{"compound": "amorphous oxide with a metal composition of In:Ga:Zn = 2:3:1", "system": "O atom (bonded to 3 Ga; 2.68 Å from the defect) at an O vacancy with one H 2.9 Å away (charge -1; as H on metal; the missing O was bonded to 2 In and 2 Ga; the metals nearest to the vacant site are Zn at 0.9 Å, In at 2.2 Å, In at 2.4 Å, Ga at 2.6 Å and Zn at 3.4 Å)", "method": "HSE06 on r²SCAN geometries", "remark": "such values missed their lab check; a learned potential made the glass; metals trap two of the electrons, and in HSE06 such forms are almost never as stable as charge +1; the sign means little, as η is near 1", "C_Q(¹⁷O) [MHz]": 4.57}
{"compound": "vitreous MgAl2O4", "system": "one Kr atom", "method": "r²SCAN on r²SCAN+rVV10 geometries", "remark": "not checked against measurements; a learned potential made the glass; in some cells a lower path may be missing, or the top is approximate, as no saddle converged", "median Ea for permeation (highest transition state on the easiest route through the glass vs. the free gas, n = 5 cells) [eV]": 6.03, "overall diffusion barrier along the optimal minimum-energy path (MEP) through the glass, referenced to the lowest-energy site (5-cell median) [eV]": 4.02}
{"compound": "anatase TiO2 (I41/amd) doped with Si on 3.12% of the Ti sites (9.1×10²⁰ cm⁻³)", "system": "periodic array of neutral dopants, at the undoped r2SCAN lattice, no spin-orbit coupling", "method": "LAK on r²SCAN geometries", "remark": "not checked against measurements", "folding-corrected conduction band slope dE/dk relative to the undoped band's, at the energy one electron per dopant would fill up to": 0.96, "spectral weight retained by the unfolded CB at the energy that one electron per dopant would fill it to [%]": 92, "site-projected CB weight on Si (at the filling level for 1 electron/dopant) [%]": 0.0, "contribution of the replaced host atom to the conduction band before doping, at the Fermi level for one electron per dopant [%]": 3.0}
{"compound": "Zn on Si's site near the interface of amorphous SiO2 on amorphous InGaZnO4", "system": "5.7 Å into the amorphous SiO2 from interface 2, at a site bonded to 4 O, Fermi level at the VBM of amorphous InGaZnO4, against hcp Zn and Si", "method": "HISS", "remark": "one site in one model; includes a wider rearrangement of the stack; a hybrid's energy for a metal is a doubtful reference; not checked against measurements", "E^f (q = -2) [eV]": 14.42}
{"compound": "TS2 for Si–Ge cleavage in Si(GeH3)2(OH)-GeH3 (SiGe cluster model) by HF + H3O⁺ in water", "system": "3 further explicit waters, etchant at 1 mol/L, its parts already together, associative path; at this point: Si-Ge breaks and H transfer", "method": "ωB97M-V/SMD//B3LYP-D4", "Wiberg bond index of the Si–Ge bond to the leaving group": 0.21, "intrinsic atomic orbital (IAO) charge on the Si center [e]": 1.10, "leaving-germanium IAO charge [e]": -0.28}
{"compound": "hydroxylated (101) face of α-cristobalite SiO2 with 4.9 OH nm⁻² present as single silanols", "system": "band of the O-H stretch of OH bonded to Hf and Si (one mode per cell) at the reacting site after the step Hf-O-H* + ZnEt2 → Hf-O-ZnEt* + C2H6 (earlier: HfCl4 binds at O-H and loses Cl as HCl, then H2O replaces the grafted group's Cl with OH, releasing HCl (three times)), 1.6 nm² cell", "method": "GGA-PBEsol", "remark": "not checked against measurements; another conformer than in r2SCAN+rVV10; the product may have lower forms; rough, from few k-points", "IR band intensity per simulation cell (sum over both field directions parallel to the surface) [km/mol]": 220}
{"compound": "rutile TiO2", "space_group": "P42/mnm", "system": "Al on Ti's site next to F on O's site, charge -1, spin 1/2, about C1 symmetry, nucleus: Ti with 6 O at 1.98 to 2.04 Å, with the most spin", "method": "r²SCAN on HSE06 geometries", "remark": "hardly checked against measurements for such a metal; much of the isotropic part may be the PAW potential's error; the orbital term is left out, and may be large; in a test radical the isotropic part was over 25% off the all-electron value", "isotropic hyperfine parameter a for ⁴⁷Ti [MHz]": 8.67}
{"compound": "clean surface of InGaZnO4 in the amorphous phase", "system": "C atom (in C2H6N; bonded to 3 H and N; one of 2 alike) of reacted Ti(NMe2)4 (split into C6H18N3Ti (on O and Zn) and C2H6N (on Ga)), coverage 0.86 per nm²", "method": "HSE06 ΔSCF on r²SCAN+rVV10 geometries", "remark": "not checked against measurements; one small patch, and a learned potential made the glass; other products may be lower", "C 1s core-level shift referenced to C with 3 H neighbours and one N neighbour in Ti(NMe2)4 vapour, averaged over 8 such atoms [eV]": 0.28}
{"compound": "cubic Y2O3", "system": "(Zr_Y–Zr_Y) defect complex, charge -1, spin 1/2, on the Y site with 6 O at a mean 2.28 Å and the Y site with 6 O at a mean 2.28 Å, about C1 symmetry, nucleus: O with 4 Y at 2.24 to 2.34 Å, 4.05 Å from the atom with the most spin", "method": "HSE06", "site-projected net spin of p character (PAW sphere) [electrons]": 0.009}
{"compound": "GaAs", "system": "W_i, charge +1, spin 1/2, about C3v symmetry, nucleus: As with 4 Ga at 2.48 to 2.59 Å and 1 W at 2.78 Å, 2.78 Å from the atom with the most spin, mean of 3 alike", "method": "DD-PBE0 on HSE06 geometries", "eQV_zz/h at the ⁷⁵As nucleus [MHz]": 30.7, "net unpaired spin inside the atomic Voronoi polyhedron [electrons]": 0.052}
{"compound": "Ag on the Al site at the (112)[1-10] symmetric tilt grain boundary of θ-CuAl2", "system": "1.21 solute atoms per nm²", "method": "RPBE", "remark": "not checked against measurements; may include another fault beside the boundary; a lower structure may exist", "energy of segregation from the same kind of site in bulk CuAl2 to the most stable site (negative if bound) [eV]": -0.54}
{"compound": "h-BN", "space_group": "P63/mmc", "system": "O on N's site next to Si on B's site, at the measured lattice, charge +1, spin 1/2, about Cs symmetry, nucleus: O with 2 B at 1.47 Å and 1 Si at 1.75 Å, part of the defect, 1.75 Å from the atom with the most spin", "method": "HSE06", "site-projected net spin of p character (PAW sphere) [electrons]": 0.044}